Formula & Space group & Case & Functional & Surface energy [J/m2] \\
\hline
sodium neodymium bromide (NaNdBr4) & P-1, No. 2 & (11-1) slab & r2SCAN & 0.14 \\
Cd$_4$Se$_3$S(001) slab & I$\bar{4}$2m & - & r2SCAN+rVV10 & 0.61 \\
Rb6Si10O23 & Amm2 & (120) surface & r2SCAN & 1.14 \\
Zr$_2$O(11$\bar{2}$1) slab & P312 & - & r2SCAN & 1.81 \\